First-principles data

According to r2SCAN, LiMnMoO4F (Cc) has a largest site-resolved magnetic moment of 4.09 μ_B, a saturation magnetisation μ_0M_s of 0.00 T and a min(E_non-FM) − EFM of -36 meV per magnetic atom.